Computed values

Formula, Space group, Case, Method, Remark, Result
a-SiO2 surface with an areal OH density of 4.1 × 10¹⁴ cm⁻², -, "reaction O-H* + O-GeMe3* → (O)2GeMe2* + CH4 (later ligand exchange; following O-H* + GeMe4 → O-GeMe3* + CH4; the grafted Ge is bonded to one O of the surface), calculated in a cell of 1.45 square nanometers", transition-state theory on RPBE//r²SCAN+rVV10, r2SCAN+rVV10 missed its lab check on barriers; one patch of a glass that a learned potential made, log10 of the first-order rate constant for barrier crossing in 1/s at 100 °C -15.6; log10 of the first-order rate constant for barrier crossing in 1/s at 200 °C -9.7; log10 of the first-order rate constant for barrier crossing in 1/s at 300 °C -5.9; log10 of the first-order rate constant for barrier crossing in 1/s at 400 °C -3.3
bilayer of α-In2Se3-type Al2Se3 (fourfold side down) on α-In2Se3-type Al2Se3 (fourfold side up) in AcBbA CbBaC stacking, -, "anion positions in capital letters, lowest atomic plane first", HSE06 on r²SCAN+rVV10 geometries, not checked against measurements, calculated energy band gap 2.30 eV
alpha-GaN, -, "Pt incorporated on the Ga sublattice, within the relaxation time approximation at 300 K, 1 × 10^20 defects per cm^3, each with charge -1 and 2 unpaired electrons, no scattering by free carriers", HSE06 (partly with r²SCAN force constants) + T-matrix and Boltzmann transport, the same calculation in r2SCAN missed its lab check on dopants that give free carriers; the defect's scattering is probably a little low; leaves out scattering by the defect's spin or reorientation, phonon frequency at 50% cumulative lattice thermal conductivity 4.5 THz; Λph at 50% cumulative κph 85 nm
•Si≡C_3 centre near the polar-face 4H-SiC/SiO2 interface, -, "0.8 Å into the 4H-SiC from interface 1, the Si face, (0001), of 4H-SiC against SiO2, total charge 0, reaction: Si-H + H′2 → Si-H′ + HH′", HISS + transition-state theory with a kT/h prefactor, one path at one site in one model; an end point may not be fully relaxed; the products have a lower arrangement; the same calculation in HSE06 missed its lab check, "log10 of the reverse-reaction rate per second with zero-point vibrational energy correction, 125 °C -23.3; log10 of the reverse-reaction rate per second with zero-point vibrational energy correction, 400 °C -8.3"
Rh, "Fm-3m, no. 225", "(111) cleavage through a layer of substitutional S on Rh sites, Γ_S = 4.0 nm⁻² (1 per 4 primitive 2D cells), cell charge q = 0, cleaved between atomic planes spaced by 2.19 Å", r²SCAN, r2SCAN probably overstates the clean faces' magnetism, largest magnetic moment on any atom after rigid separation by 2.2 Å 0.45 μB; maximum atomic moment m_max in the large-separation limit of rigid cleavage 0.46 μB
cubic Sc2O3, "Ia-3, no. 206", "complex of F incorporated on the O sublattice and F incorporated on the O sublattice, charge 0, atom: F with 3 Sc at 2.06 to 2.21 Å, 1 F at 2.35 Å and 2 O at 2.39 to 2.62 Å, part of the defect", HSE06 ΔSCF on r²SCAN geometries, "such values missed their lab check, which had only other elements", F 1s XPS chemical shift vs. F on the O site (q = +1) -1.78 eV
gaseous BCl(OtBu), -, name: (tert-butoxo)chloroboron, binary-encounter-Bethe (BEB) theory on G0W0 levels//ωB97X-D3(BJ), this method missed its lab check, total electron-impact ionization cross section at the peak 18.0 Å²
otherwise clean AlN(10-10), -, "reaction C2H5* + H* → C2H6(g) (recombinative desorption) at two top atoms that face each other across a trough (Al-C2H5 and N-H), calculated in a cell of 1.23 square nanometers", r²SCAN+rVV10, the initial surface has a lower form, change in zero-point energy on reaction to the separated products 0.00 eV
H-terminated Si(110) (apart from the reaction site), -, "band of the Ge-H stretch of GeH bonded to Ge and two Si (one mode per cell) at the reacting site after the step GeH4(g) → GeH3* + H* (at two bonded surface atoms (bare Ge and bare Ge)), cell covering 1.3 square nanometres", GGA-PBEsol, not checked against measurements; the product may have lower forms, IR band intensity per simulation cell (electric field along the surface normal) 8.6 km/mol
dissociation of adsorbed Si2H6 to adsorbed SiH3SiH2 and H on Ir(211) with 1.6 preadsorbed acetylacetonate ligands per nm², -, "1.82 nm² cell, acac: acetylacetonate", harmonic transition-state theory on optB88-vdW//rev-vdW-DF2, "the same calculation in rev-vdW-DF2 missed its lab check on clean surfaces' barriers; the layer has a lower arrangement that the search missed; the search may have missed a lower arrangement of the layer; the saddle is mainly another motion than the bond's breaking; may be too fast, as any rise to the separated fragments isn't counted; a reactant or product has no intact minimum", decadic logarithm of the reactive sticking coefficient at 300 °C in the absence of blocking by the layer 0.0
the reaction Co(CH3N(CH2)CH2CH2N(CH3)CH3)* → Co* + CH3N(CH2)CH2CH2N(CH3)CH3* on Al/Co-terminated CoAl(110) precovered with 2.2 I per nm², -, 0.91 nm² cell, harmonic transition-state theory on RPBE//rev-vdW-DF2, "the barrier may be too high, as the path starts above the reactants' lowest state; only an estimate, as no saddle converged", "decadic logarithm of the forward rate coefficient in s⁻¹ at 200 °C -2.3; decadic logarithm of the forward rate coefficient in s⁻¹ at 300 °C 0.4; decadic logarithm of the forward rate coefficient in s⁻¹ at 400 °C 2.3; log10 of the site-normalized backward rate constant in s⁻¹ at unit coverages, 300 °C 5.7"
R3m phase of InGaZnO4 with tungsten impurities occupying 6.25% of the gallium lattice sites (7.7×10²⁰ per cm³), -, "layered host with Ga and Zn in separate planes, neutral periodic dopants, undoped r2SCAN lattice kept, Wyckoff site symmetry 3m, no SOC", LAK on r²SCAN geometries, "not checked against measurements; another form is close in energy, and other methods may prefer it", fraction of the conduction band edge state on tungsten 0.8 %; exchange splitting of the conduction band minimum (minority minus majority spin) 0.020 eV
tetragonal-phase Hf0.5Zr0.5O2 with space group P42/nmc, -, "coherent with the (101) plane of the polar phase at +3% biaxial strain, in its own most stable orientation, one SQS supercell (Hf16Zr16O64)", HSE06 on r²SCAN+rVV10 geometries, "not checked against measurements; the tetragonal cell is distorted, and is tetragonal only on average", calculated energy band gap 5.88 eV
As substituting for Si at the metastable form of the coincidence interface of Si-terminated NiSi2(111) with O-terminated α-quartz SiO2(0001), -, "1 solute per 0.88 nm², 7:4 surface unit cell match, twist angle 19.1°, SiO2 strain 2.4% and 2.4%", RPBE, "the same calculation in r2SCAN missed its lab check; an idealized interface, with no sites tried inside the SiO2; the partner has distorted; the clean interface may be only metastable; the fracture surfaces are metastable; the conductor would break within itself first; the bare oxygen-rich face may have a lower form", "change in ideal work of separation per segregant atom, Rice-Wang thermodynamic model, segregant on the NiSi2 fracture surface (negative if embrittling) -0.60 eV"
β-Si3N4(0001) with 6.0 NH2/nm² and 6.0 NH/nm², -, "band of the symmetric N-H stretch of weakly hydrogen-bonded NH2 bonded to Si (one mode per cell) at the reacting site after the step N-H* + N-HfCl3* → (N)2HfCl2* + HCl (earlier: HfCl4 binds at N-H and loses Cl as HCl), cell covering 1.5 square nanometres", GGA-PBEsol, not checked against measurements; another conformer than in r2SCAN+rVV10; the product may have lower forms, IR band intensity per simulation cell (electric field along the surface normal) 1.4 km/mol
zinc-blende CdTe, "F-43m, no. 216", "complex of In incorporated on the Cd sublattice and Cl incorporated on the Te sublattice, charge 0, atom: In with 3 Te at 3.10 Å and 1 Cl at 3.31 Å, part of the defect", r²SCAN ΔSCF, "such values missed their lab check, which had only other elements", In 3d XPS chemical shift vs. In on the Cd site (q = +1) -1.33 eV; initial-state In 3d binding-energy shift with respect to the In_Cd defect with charge +1 -1.62 eV; final-state contribution to the In 3d core-level shift relative to In on the Cd site in charge state +1 0.29 eV
TiN, "Fm-3m, no. 225", "(100) cleavage through a layer of substitutional Pt on Ti sites, 2.79 Pt/nm² (1 per 4 in-plane primitive cells), charge-neutral cell, cleaved between planes 2.12 Å apart, Ti and N in the outermost layer of both faces", r²SCAN, -, unrelaxed separation energy at an opening displacement of 0.25 Å 0.392 J m⁻²; unrelaxed separation energy at an opening displacement of 0.33 Å 0.587 J m⁻²; unrelaxed separation energy at an opening displacement of 0.45 Å 0.875 J m⁻²; unrelaxed separation energy at an opening displacement of 0.65 Å 1.293 J m⁻²; unrelaxed separation energy at an opening displacement of 0.9 Å 1.698 J m⁻²; unrelaxed separation energy at an opening displacement of 1.4 Å 2.216 J m⁻²
C, "Fd-3m, no. 227", "complex of a substitutional O atom and a substitutional Be atom, charge -1, spin 1/2, about Cs symmetry, nucleus: Be with 1 O at 1.62 Å and 3 C at 1.64 to 1.65 Å, part of the defect, 2.75 Å from the atom with the most spin", HSE, -, "⁹Be hyperfine eigenvalue with the smallest magnitude 0.24 MHz; principal hyperfine value of Be-9, middle in magnitude 0.49 MHz; principal hyperfine value of Be-9, largest in magnitude -1.21 MHz"
IrSi, "Pnma, no. 62", "Mo diffusing interstitially, lattice parameters b < a < c", r²SCAN, -, molybdenum Bader net charge in the minimum-energy state 0.36 e; magnetic moment of Mo in the lowest-energy state 0 μB; relaxation volume in the lowest-energy state 23.1 Å³; minimum Mo-Si distance in the ground state 2.32 Å; minimum Mo-Ir distance in the ground state 2.48 Å
amorphous InGaZnO4 with 6.9 OH per nm², -, "band of the Hf-O stretch of O bonded to Hf and two Zn (mixed with the Zn-O stretch of O bonded to Hf and two Zn; skeletal bend at Zn bonded to four O; one mode per cell) at the reacting site after the step O-HfCl3* + H2O → O-HfCl2(OH)* + HCl (earlier: HfCl4 binds at O-H and loses Cl as HCl), 1.2 nm² cell", GGA-PBEsol, "not checked against measurements; one small patch, and a learned potential made the glass; other bonds also changed, which the equation doesn't show; the product may have lower forms; rough, from few k-points", "absolute IR intensity A per cell (E ∥ surface, both directions summed) 80 km/mol"
ZnTe (F-43m) with P on 3.12% of the Te sites (5.6×10²⁰ cm⁻³), -, "periodic array of neutral dopants, at the undoped r2SCAN+rVV10 lattice, no spin-orbit coupling", TASK on r²SCAN geometries, not checked against measurements, E_VBM − EF 0.159 eV; CBM position above EF 2.754 eV
alpha-Al2O3, -, "complex of Y incorporated on the Al sublattice and Mg incorporated on the Al sublattice, charge -1, atom: Mg with 6 O at 1.92 to 2.11 Å, part of the defect", r²SCAN, -, ground-state Bader charge of Mg 1.66 e
reaction TaHCp2(NH)* → TaHCp2* + NH* on N-terminated ε-TaN(10-11), -, -, rev-vdW-DF2, this method missed its lab check, activation energy from the adsorbed reactant 0.69 eV
rutile TiO2, -, "Cr incorporated on the Ti sublattice, charge -1, spin 3/2, about D2h symmetry, nucleus: Cr with 6 O at 1.98 to 2.00 Å, part of the defect and with the most spin", HSE, -, net unpaired spin inside the atomic Voronoi polyhedron 2.818 electrons; s contribution to the site's PAW-sphere spin magnetisation 0.023 electrons; p-orbital spin population in the atom's PAW sphere 0.026 electrons; d-orbital spin population in the atom's PAW sphere 2.793 electrons